Computed values

| formula | space group | system | experimental value | functional | remark | result |
|---|---|---|---|---|---|---|
| zirconium vanadium silicide ZrVSi₂ | Pmn2₁ | - | - | PET-OMat-S (machine-learned potential) | - | energy of formation -0.6 eV/atom |
| zirconium(III) nitride (ZrN) | P6₃/mmc | (101̄0) face, 5.5 Å film | ZrN (Fm-3m): work function = 3.9 eV | PBEsol | - | work function 3.5 eV |
| L12 MnPt3 | Pm-3m | neutral H interstitial, 32-atom cell | - | PBE | - | density of states within about 0.4 eV of the Fermi level 0.748 states/eV per atom; spin polarisation near the Fermi level 27.67 %; net spin moment of the cell 34.05 μB |
| rock salt titanium(III) nitride | Fm3̄m | Cl substitutional on N, 1 in 16 | - | PBEsol | - | substitution energy 4.0 eV |
| hafnium niobium carbide Hf₃NbC₄ | R3̄m | (112̄0) face, 8.1 Å film | - | r2SCAN | doubtful: it includes the strain energy of another functional's geometry | surface energy 3.7 J/m2 |
| WC-type NbN | P-6m2 | (11-20) surface, 7.4 Å film | - | revPBE | - | density of states within about 0.2 eV of the Fermi level 0.567 states/eV per atom |
| ordered Hf₀.₅Ti₀.₅N | C2 | Bi substitutional on Hf (site 3 of 3), 16.7% Bi | - | PBEsol | - | density of states within about 0.4 eV of the Fermi level 0.408 states/eV per atom |
| Sb₂SSeTe | - | neutral Te vacancy (6-fold site) in a sheet, 20-atom cell | - | PBEsol | - | height between the outermost atoms 7.411 Å; mean outward shift of the defect site's first shell of neighbours -0.164 Å; largest shift of a host atom 0.526 Å |
| PbSi2C3 | Imm2 | - | - | PBEsol+D3(BJ) | - | calculated widest gap near the Fermi level 0.710 eV; calculated gap between filled and empty levels 0.710 eV |
| Bi2Cl5F | I4/mmm | - | - | GLLB-SC | - | mean electron mass 0.22 m_e |
| ordered Hg₀.₅Zn₀.₅Se₀.₅Te₀.₅ | R3m | (112̄0) face, 6.5 Å film | - | HSE06 | - | calculated band gap 1.8 eV |
| marcasite-type ruthenium diarsenide | - | (010) face, 9.3 Å film | - | HSE06 | doubtful: the step to a band edge, which was taken from another method's bands, may not hold here | ionization energy 5.2 eV |
| ordered Sn₀.₅Si₀.₅ | I4̄m2 | (100) face, 10.7 Å film | - | SevenNet-0 (machine-learned potential) | - | surface energy 0.3 J/m2 |
| Ag | - | (0001) film, about 14 Å thick, with Ni for the outermost Ag | - | PBE | doubtful | largest spin moment on one atom 0.680 μB |
| rock-salt ZnO | Fm-3m | (001) surface, 10.7 Å film | ZnO (P63mc): ionisation energy = 7.3 eV (n-type, photoelectric emission) | PBEsol | - | ionization energy 5.2 eV |
| Ga₃PAs₂ | Imm2 | (100) face, 5.9 Å film | - | PBEsol | - | mean distance to the nearest neighbour 2.379 Å; distance between the film's outermost nuclei 4.474 Å; shortest distance between two atoms 2.323 Å |
| hafnium molybdenum phosphide HfMoP₂ | Imm2 | (010) face, 6.8 Å film | - | PBE | - | mean distance to the nearest neighbour 2.503 Å; distance between the film's outermost nuclei 5.593 Å; shortest distance between two atoms 2.392 Å |
| ordered AlP₀.₅Sb₀.₅ | P4̄m2 | neutral P vacancy, 32-atom cell, from the pure elements | - | LDA | doubtful: it includes the strain energy of another functional's geometry | defect formation energy 3.7 eV |
| InB₃P₂Sb₂ | R3m | Mg substitutional on In, 1 in 4 | - | PW91 | doubtful: it includes the strain energy of another functional's geometry | substitution energy -1.0 eV |
| ordered W₀.₇₅Mo₀.₂₅Se₀.₇₅Te₁.₂₅ | Pm | P substitutional on Se (site 1 of 3), 1 in 6 | - | MACE-MPA-0 (machine-learned potential) | doubtful: it includes the strain energy of another functional's geometry | substitution energy 1.1 eV |
| barium sulfide Ba₂S₃ | I4₁md | (110) face, 8.3 Å film | - | HSE06 | - | calculated band gap 3.2 eV |
| PtPdSi2 | Pmn21 | (100) surface, 5.3 Å film | - | PBEsol | - | surface energy 1.7 J/m2 |
| FeB-type titanium monoboride | - | (001) face, 11.3 Å film | - | SevenNet-l3i5 (machine-learned potential) | - | surface energy 2.9 J/m2 |
| B2 cobalt monoaluminide | - | (110) face, 3.9 Å film | - | PBE | doubtful: it includes the strain energy of another functional's geometry | surface energy 2.2 J/m2 |
| B1 indium mononitride | - | - | - | LAK | - | shear modulus (Hill average) 96.97 GPa; Young's modulus (Hill average) 243.5 GPa; elastic constant C11 248.9 GPa; elastic constant C12 124.5 GPa; elastic constant C44 130.6 GPa; Poisson's ratio (Hill average) 0.255 |
| platinum cobalt nickel silicide Pt₆CoNiSi₈ | Cm | - | - | r2SCAN | doubtful: it includes the strain energy of another functional's geometry | energy of mixing from Pt3NiSi4 and Pt3CoSi4 in the Cmc21 structure 0.165 meV/atom |
| MnSnO3 | R3c | Bi substituting for Sn, 1 in 8 | - | PBEsol | - | substitution energy 1.3 eV |
| zinc blende tin monocarbide | - | - | - | PET-MAD-S 1.6 (machine-learned potential) | - | volume 16 Å³/atom |
| W2MoGe2Si4 | Imm2 | - | - | PBE | - | calculated band gap 0.0 eV |
| zinc telluride (ZnTe) | - | film, in (101̄0) orientation,, about 7 Å thick, with O for the outermost Te | - | PBEsol | - | calculated smallest direct gap 1.069 eV |
| In2GaP3 | Imm2 | neutral Ga vacancy, 30-atom cell | - | PBEsol | - | mean outward shift of the defect site's first shell of neighbours -0.217 Å; largest shift of a host atom 0.288 Å |
| Al₂B₃P₅ | Cm | (010) face, 5.1 Å film | - | HSE06@PBE | - | electron affinity 4.7 eV |